Computed values

| Crystal | Symmetry | Method | Shear modulus [GPa] | Young's modulus [GPa] | expt. |
|---|---|---|---|---|---|
| PbMoO4 | I41/amd | r²SCAN | 16 | 46 | PbMoO4 (I41/a): Young's modulus 66 GPa; PbMoO4 (wulfenite, I41/a): shear modulus 24.5 GPa (single crystal, 298 K, isotropic average) |